Q: What does r2SCAN give for interstitial Cr in diamond (C)?
A: The distance from the Cr atom to its nearest neighbour, C (charge +2) is 1.74 Å, the distance from the Cr atom to its nearest neighbour, C (charge +1) is 1.73 Å, the distance from the Cr atom to its nearest neighbour, C (charge 0) is 1.72 Å and the distance from the Cr atom to its nearest neighbour, C (charge -1) is 1.76 Å.

Q: What does harmonic transition-state theory on rev-vdW-DF2 give for the reaction of adsorbed H$_{2}$ with adsorbed F to form adsorbed HF and adsorbed H on tungsten (110) (remark: this method missed its lab check on barriers)?
A: The log10 of the forward rate constant in s⁻¹ (200 °C, per site at unit coverages) is 3.8, the log10 of the forward rate constant in s⁻¹ (300 °C, per site at unit coverages) is 5.3, the log10 of the forward rate constant in s⁻¹ (400 °C, per site at unit coverages) is 6.3 and the log10 of the backward rate constant in s⁻¹ (300 °C, per site at unit coverages) is 10.1.

Q: What does transition-state theory on optB88-vdW//r2SCAN+rVV10 give for the reaction N-H* + Ru(tmm)(CO)3 → N-Ru(CO)3(tmm·H)* (Ru(tmm)(CO)3 = tricarbonyl(trimethylenemethane)ruthenium) at a full inhibitor layer of butyltrihydroxysilane (bound by Si(nBu)(OH)3 + NH2* → SiC4H11O3* + NH3; 3.4 per nm²), less one molecule per cell, on a-Si$_{3}$N$_{4}$ with 4.3 NH$_{2}$/nm² and 4.3 NH/nm² (1.16 nm² cell, gas at 10 Pa) (remark: not checked against measurements; its edge-sharing tetrahedra may be unusually reactive; one patch of a glass that a learned potential made; the product can fall back, so it assumes a further step that takes 1 s; the reference layer relaxed to a lower form; the slab has a lower form; with estimated vibrations)?
A: The log10 of the net rate per site in s⁻¹, ignoring competing reactions (150 °C) is -19.7, the log10 of the net rate per site in s⁻¹, ignoring competing reactions (250 °C) is -18.5 and the log10 of the net rate per site in s⁻¹, ignoring competing reactions (350 °C) is -17.7.

Q: What does LC-ωPBE-D3(BJ)/SMD//B3LYP-D4 with no outer waters give for aqueous complex formation ([Ba(H$_{2}$O)$_{9}$]^2+ + C$_{4}$H$_{4}$O$_{6}$^2- = [Ba(C$_{4}$H$_{4}$O$_{6}$)(H$_{2}$O)$_{7}$] + 2 H$_{2}$O) (ligand, in any protonation state: L-tartrate) (remark: the same calculation in ωB97M-V/SMD missed its lab check; the method's mean absolute error on like measurements is 8.8 log units)?
A: The log10 of the binding constant at 25 °C is 2.0.

Q: What does rev-vdW-DF2 give for cyclo[C(CH$_{2}$CH$_{3}$)CH$_{2}$CH$_{2}$CHCH](ads) on IrAl(110), Al/Ir-terminated?
A: The shortest bond from adsorbate C to surface Ir is 2.21 Å and the longest C-C bond length within the adsorbate is 1.56 Å.

Task: estimate the harmonic transition-state theory on RPBE//rev-vdW-DF2 result for the reaction Co(acac)3* → Co(CH3C(O)CHC(CH2)O)(acac)2* + H* on Co/Si-terminated CoSi(100) (acac: acetylacetonate).
Answer: log10 of the backward rate constant in s⁻¹ (300 °C, per site at unit coverages) 3.1 and log10 of the reaction probability per collision from the gas (300 °C) -24.2

Q: What does r2SCAN+rVV10 give for the reaction AcOH → C2H3O2* + H* (by C-H scission; AcOH = acetic acid) on clean Pt(111) (1.07 nm² cell) (remark: its electronic state is in doubt)?
A: The C-H distance at the transition state (a bond that the reaction breaks) is 1.46 Å and the lower bound on the transition state's imaginary frequency is 971 cm-1.

Q: What does CCSD(T)//ωB97X-D3(BJ) give for gaseous Mg(NH2)(NEtMe) (name: amido(ethylmethylamido)magnesium) (remark: not checked against measurements)?
A: The vertical ionization energy is 7.49 eV, the adiabatic ionization energy is 7.23 eV, the adiabatic electron affinity is 0.28 eV and the anion vertical detachment energy is 0.88 eV.